formula & symmetry & theory & static dielectric constant \\
\hline
KNa3Cl4 & Pm-3m & DFT (r2SCAN) & 8 \\